DFT results

According to DFT (r2SCAN), LaHfIr2 intermetallic (P4/mmm, tetragonal) has a formation energy of -0.82 eV/atom.

According to PET-OMAD-S (machine-learned potential), thallium gallium aluminum arsenide (Tl2Ga2AlAs5) (R3m, rhombohedral) has a formation energy of -0.11 eV/atom.